First-principles data

- α-cristobalite SiO$_2$(101) with 2.4 –O–Si(CH₃)₃ and 2.4 OH per nm², recoil ejection of OH from the surface, recoil: 7.402 eV to whole OH, direction: outward normal, surface attachment: 1 O-Si bond, depth of group's O below highest atom: 4.38 Å, cell: 1.63 nm², temperature: 0 K, one trajectory: r2SCAN molecular dynamics kinetic energy of the OH along the normal (at 87.02 fs) 0.49 eV, kinetic energy of the OH along the normal (at 109.52 fs) 0.46 eV, kinetic energy of the OH along the normal (at 130.52 fs) 0.45 eV, kinetic energy of the OH along the normal (at 153.02 fs) 0.44 eV, kinetic energy of the OH along the normal (at 175.52 fs) 0.43 eV, kinetic energy of the OH along the normal (at 198.02 fs) 0.42 eV